Calculated properties

CaRh2Ga5 [Immm] / r2SCAN / Fermi-level DOS projected onto Ca 3d orbitals (per eV per Ca atom): 0.23 / Fermi-level DOS projected onto Rh 4d orbitals (per eV per Rh atom): 0.47 / Fermi-level DOS projected onto Ga 4s orbitals (per eV per Ga atom): 0.040 / Fermi-level DOS projected onto Ga 4p orbitals (per eV per Ga atom): 0.29
La2PdZn4Si3 [P-4m2] / r2SCAN / calculated E_gap: 0.00 eV
Ta2VRu [Fm-3m] / r2SCAN / real part of the dielectric function at 633 nm: 4.6 / ε″(633 nm): 31
K2Fe(SO4)2·6H2O Tutton salt / HSE06 / calculated smallest direct band-gap energy E_g,dir: 4.34 eV